With r²SCAN, we obtain for Sc$_3$Rh$_3$Ge$_2$Si [P$\bar{6}$2m] an interband ε2 (3 eV) of 20 and an interband ε2 (5 eV) of 8.9. Calculations on PdAu$_7$In$_4$ [P$\bar{1}$] with r²SCAN yield a volume of 20.0 Å³/atom.